Simulation summary

Crystal, System, Theory, Remark, Core-level O 1s binding-energy shift (relative to its element's mean in the defect-free film) [eV]
non-crystalline In–Ga–Zn oxide with [In]:[Ga]:[Zn] = 2:1:2, "O atom (neighbours Ga at 1.84 Å (which has 4 O), Ga at 1.90 Å (3 O), In at 2.10 Å (5 O); 2.87 Å from the defect) at an O vacancy holding one H (charge -1; as H on metal; the missing O was bonded to 2 Ga and 1 Zn; nearest metals Zn at 1.7 Å, Ga at 1.8 Å, Ga at 2.6 Å, Zn at 2.9 Å and In at 3.2 Å)", r2SCAN ΔSCF, "not checked against measurements; a learned potential made the glass; it may ionize in a larger cell; metals trap two of the electrons, and in HSE06 such forms are almost never as stable as charge +1; includes a lasting rearrangement of the glass; without the cell's charged background, about 0.2 eV higher per unit of positive charge", 0.12